{"formula": "TiBi₂MgO₆", "sg": "R3", "case": "biaxially strained by -1.6% in the (0001) plane", "xc": "LDA", "cell length a [Å]": 5.435, "unit-cell edge length c [Å]": 13.82, "density [g/cc]": 8.262, "avg. NN distance r_NN [Å]": 2.007, "shortest O–neighbor distance in the first coordination shell [Å]": 1.873, "largest O–ligand distance in the first coordination shell [Å]": 2.356}